| Compound | Symmetry | System | Functional | Remark | Result |
|---|---|---|---|---|---|
| GaAs | #216 | As-site Ge impurity at the Lomer edge dislocation with Ga core, Burgers vector 1/2⟨110⟩, line along ⟨110⟩, glide plane (001), core structure: 5/7 ring, one defect per 16.0 Å of line | dielectric-dependent r2SCAN hybrid on r2SCAN geometries | the same calculation in r2SCAN missed its lab check in Si; may be much too strong, as the cell's other dislocations add to the shear; includes the potential of a charged line, which depends on the cell; the crystal between the cell's cores is strongly sheared | binding energy to the dislocation in charge state -1 (positive = attractive) 0.27 eV |
| SiC | #216 | O substituting for C at the C core of a 30° Shockley partial, Burgers vector 1/6⟨112⟩, line along ⟨110⟩, glide plane (111), core structure: glide set, with its core atoms paired along the line, one defect per 12.3 Å of line | r2SCAN meta-GGA | this method missed its lab check in Si | binding energy to the dislocation (positive = attractive) for a mid-gap Fermi level, charge state +1 at the core and +2 in the bulk 2.95 eV; binding energy to the dislocation in charge state +1 (positive = attractive) 3.52 eV; binding energy to the dislocation in charge state 0 (positive = attractive) 4.22 eV |
| Si | #227 | Mo interstitial at the 90° Shockley partial dislocation, Burgers vector 1/6⟨112⟩, line along ⟨110⟩, glide plane (111), core structure: glide set, with the single-period reconstruction, one defect per 15.4 Å of line | r2SCAN meta-GGA | this method missed its lab check; the clean core has a lower form, which was corrected for | binding energy to the dislocation (positive = attractive) at a Fermi level 0.08 eV above the VBM 0.58 eV; binding energy to the dislocation (positive = attractive) at a Fermi level 0.59 eV above the VBM 0.58 eV |